{"formula": "a-HfO2 with OH coverage of 6.7 nm⁻²", "case": "N atom (bonded to 2 C and Zr; one of 2 alike) of intact adsorbed ZrCp(NMe2)3, θ = 0.84 nm⁻²", "xc": "HSE06 ΔSCF on r2SCAN+rVV10 geometries", "remark": "not checked against measurements; one small patch, and a learned potential made the glass; a bond of the surface opens", "N 1s chemical shift relative to N bonded to 2 C and Zr in gaseous cyclopentadienyltris(dimethylamido)zirconium, averaged over 3 such atoms [eV]": -0.81}
{"formula": "α-cristobalite SiO2(101) slab with single (Q3) silanols at a coverage of 4.9 nm⁻²", "case": "N atom (in C10H31N5Ta; bonded to 2 C and Ta; one of 4 alike) of reacted Ta(NMe2)5 (turned into C10H31N5Ta (with H from the slab, on O)), θ = 0.61 nm⁻²", "xc": "r2SCAN ΔSCF on r2SCAN+rVV10 geometries", "remark": "not checked against measurements; other products may be lower", "ΔBE(N 1s) referenced to N with 2 C neighbors and one Ta neighbor in gaseous Ta(NMe2)5, 5-atom average [eV]": 0.32, "ΔEIS(N 1s) relative to N bonded to 2 C and Ta in gaseous Ta(NMe2)5, averaged over 5 such atoms [eV]": 0.94, "final-state (screening) part of the N 1s shift relative to N bonded to 2 C and Ta in gaseous Ta(NMe2)5, a mean over 5 such atoms [eV]": -0.62}
{"formula": "amorphous Si3N4 (NH2: 4.3 nm⁻², NH: 4.3 nm⁻²)", "case": "N atom (in a molecule with no bond to the surface; bonded to 2 C and Si; one of 2 alike) of intact adsorbed SiMe2(NMe2)2, θ = 0.86 nm⁻²", "xc": "HSE06 ΔSCF on r2SCAN+rVV10 geometries", "remark": "not checked against measurements; one small patch, and a learned potential made the glass; the surface is metastable, as it has a lower form", "N 1s CLS (ref.: N bonded to 2 C and 1 Si in BDMADMS gas) [eV]": -0.60}
{"formula": "Si3N4 on the polar planes of Al0.25Ga0.75N", "case": "N atom (bonded to 2 H at 1.01 to 1.04 Å and 2 Si at 1.77 to 1.93 Å; 4.1 Å from the defect's centre; 1.4 Å into the amorphous Si3N4 from the interface at the N face (000-1) of Al0.25Ga0.75N) at an N vacancy (charge +3; 3.7 Å into the amorphous Si3N4 from the interface at the N face (000-1) of Al0.25Ga0.75N) in a stack", "xc": "r2SCAN ΔSCF on HSE06 geometries", "remark": "atoms' shifts narrowly missed their lab check; one small model of the interface; includes a wider rearrangement of the stack; atoms move off their sites; a bond of the stack has broken; includes this model's interface dipole", "shift in the nitrogen 1s core-electron binding energy from its mean inside the pristine Al0.25Ga0.75N [eV]": 3.56}
{"formula": "hydroxylated β-Ga2O3(010) (5.8 terminal OH/nm², 5.8 bridging OH/nm²)", "case": "N atom (in C8H26HfN4; bonded to 2 C and Hf; one of 2 alike) of reacted Hf(NMe2)4 (turned into C8H26HfN4 (with H2 from the slab, on O)), θ = 0.73 nm⁻²", "xc": "PBEsol ΔSCF on r2SCAN+rVV10 geometries", "remark": "not checked against measurements; other products may be lower", "ΔEB(N 1s) vs. N bonded to 2 C and 1 Hf in Hf(NMe2)4(g) [eV]": -0.14}
{"formula": "bare Co(0001)", "case": "N atom (bonded to N, and to Co of the surface) of intact adsorbed N2, coverage 1.19 per nm²", "xc": "PBEsol ΔSCF on r2SCAN+rVV10 geometries", "remark": "not checked against measurements", "N 1s XPS BE shift (ref. N bonded to N in N2 gas, adsorbate-free surface WF added) [eV]": -4.54}
{"formula": "a-InGaZnO4 with OH coverage of 6.9 nm⁻²", "case": "N atom (bonded to 2 C and Hf, and to Ga of the surface) of intact adsorbed HfCp(NMe2)3, θ = 0.86 nm⁻²", "xc": "PBEsol ΔSCF on r2SCAN+rVV10 geometries", "remark": "not checked against measurements; one small patch, and a learned potential made the glass; the surface is metastable, as it has a lower form", "N 1s CLS referenced to N bonded to 2 C and Hf in free CpHf(NMe2)3, average of 3 like atoms [eV]": 0.32}
{"formula": "wurtzite GaN", "case": "B_Ga–Ca_Ga complex, charge -1, atom: N with 1 B at 1.46 Å, 2 Ga at 1.94 Å and 1 Ca at 2.28 Å, 1.5 Å from the defect", "xc": "PBEsol ΔSCF on r2SCAN geometries", "remark": "such values missed their lab check", "N 1s core-level shift (CLS) referenced to the ideal bulk crystal [eV]": -0.70}
{"formula": "Si3N4/Si(111)", "case": "N atom (bonded to 1 H at 1.01 Å and 2 Si at 1.76 to 1.77 Å; 2.4 Å from the defect's centre; 1.2 Å into the amorphous Si3N4 from the interface) at an N vacancy (charge -1; 2.2 Å into the amorphous Si3N4 from the interface) in a stack", "xc": "HSE06 ΔSCF", "remark": "atoms' shifts narrowly missed their lab check; one small model of the interface", "N 1s core-level shift relative to the same atom in the defect-free structure [eV]": -0.34}
{"formula": "h-BN", "case": "B_N–C_N complex, at the measured lattice, charge +3, atom: N with 4 B at 1.54 to 1.58 Å, 1.5 Å from the defect", "xc": "r2SCAN ΔSCF", "remark": "such values missed their lab check", "N 1s core-level shift (CLS) referenced to the ideal bulk crystal [eV]": 4.43, "N 1s initial-state CLS vs. defect-free bulk [eV]": 4.63, "screening contribution to the N 1s binding-energy shift with respect to the pristine crystal [eV]": -0.20}
{"formula": "anatase TiO2(001) hydroxylated to 4.7 terminal OH groups/nm²", "case": "N atom (bonded to 2 C, and to Ti of the surface) of intact adsorbed pyridine, θ = 0.78 nm⁻²", "xc": "HSE06 ΔSCF on r2SCAN+rVV10 geometries", "remark": "not checked against measurements; the real surface's full reconstruction is left out", "core-level binding-energy shift of N 1s with respect to N bonded to 2 C in pyridine vapor [eV]": 0.50}
{"formula": "4H-SiC", "case": "Ge_Si–N_C complex, 4H polytype, charge +1, on the Si site with 4 C at 1.89 to 1.90 Å and the C site with 4 Si at 1.88 to 1.90 Å, atom: N with 3 Si at 1.88 to 1.89 Å and 1 Ge at 2.03 Å, part of the defect", "xc": "r2SCAN ΔSCF", "remark": "such values missed their lab check", "N 1s XPS chemical shift vs. N on the C site (q = +1) [eV]": -0.14, "N 1s initial-state CLS vs. N_C (q = +1) [eV]": -0.05, "final-state screening term in ΔEB(N 1s) relative to N_C(q = +1) [eV]": -0.09}
{"formula": "SiO2 with an underlying Si3N4 layer", "case": "N atom (bonded to 3 Si at 1.68 to 1.77 Å; bonded to the added Si; 6.5 Å into the amorphous Si3N4 from the other interface) at interstitial Si (charge 0; 6.6 Å into the amorphous Si3N4 from the interface) in a stack", "xc": "HSE06 ΔSCF", "remark": "atoms' shifts narrowly missed their lab check; one small model of the interface; includes a wider rearrangement of the stack; a bond of the stack has broken; not converged with the cell's size", "N 1s binding energy shift relative to the average inside the defect-free amorphous Si3N4 [eV]": -0.64}
{"formula": "bare MgO(100)", "case": "N atom (bonded to C and W) of intact adsorbed W(NtBu)2(NMe2)2, coverage 0.57 per nm²", "xc": "r2SCAN ΔSCF on r2SCAN+rVV10 geometries", "remark": "not checked against measurements; less sure, as electrons probably drifted into a level that the hole pulls down", "core-level N 1s binding-energy shift (relative to N bonded to C and W in gaseous W(NtBu)2(NMe2)2) [eV]": -0.48, "final-state (screening) part of the N 1s shift (relative to N bonded to C and W in gaseous W(NtBu)2(NMe2)2) [eV]": -0.79}
{"formula": "zinc-blende GaP", "sg": "F-43m", "case": "N on P's site next to a vacancy of P, charge -1, atom: N with 4 Ga at 2.02 to 2.08 Å, part of the defect", "xc": "PBEsol ΔSCF on r2SCAN geometries", "remark": "such values missed their lab check; one k-point can split like atoms by about 0.3 eV", "N 1s XPS chemical shift vs. N on the P site (q = 0) [eV]": -0.51}
{"formula": "amorphous Ta2O5 with 4.7 OH per nm²", "case": "N atom (in C6H16HfN2; bonded to 2 C and Hf; one of 2 alike) of the adsorbed product of the step O-H* + O-Hf(NEtMe)3* → (O)2Hf(NEtMe)2* + HNEtMe (earlier: Hf(NEtMe)4 binds at O-H and loses NEtMe as HNEtMe), coverage 0.79 per nm²", "xc": "PBEsol ΔSCF on r2SCAN+rVV10 geometries", "remark": "not checked against measurements; one small patch, and a learned potential made the glass; the surface is metastable, as it has a lower form; the product may have lower forms", "N 1s binding energy shift vs. N bound to 2 C and Hf in gaseous TEMAH [eV]": -0.35}